First-principles data

According to optB88-vdW//rev-vdW-DF2, the reaction Ru(cymene)(chd)* + O* → Ru(cyclo[CH2CHCHCHCHCH])(cymene)* + OH* on Ru(0001) (chd: 1,3-cyclohexadiene, cymene: p-cymene) (remark: the same calculation in rev-vdW-DF2 missed its lab check) has a ΔE‡ from the separately adsorbed reactants of 1.70 eV.
At the r2SCAN+rVV10//rev-vdW-DF2 level, the reaction MoF5* + B* → MoF4* + BF* on the Mo(110) surface (remark: the same calculation in rev-vdW-DF2 missed its lab check; a lower path, on which other bonds change too, may exist) shows a ΔE‡ from the separately adsorbed reactants of 1.26 eV.
According to r2SCAN+rVV10//rev-vdW-DF2, the reaction Rh(hfac)* + O* → Rh* + CF3C(O)2CHC(CF3)O* on Rh(111) (hfac: hexafluoroacetylacetonate) (remark: the same calculation in rev-vdW-DF2 missed its lab check; the saddle is only one stage's, and another may be higher; DFT didn't follow the whole path; the slab's lower magnetic state isn't used) has a ΔE‡ from the separately adsorbed reactants of 1.60 eV.
According to rev-vdW-DF2, the reaction CCHCHCCCH2CC* + O* → CCHCHCCCHCC* + OH* on the Ir(211) surface (remark: this method missed its lab check) has a ΔE‡ from the separately adsorbed reactants of 1.71 eV.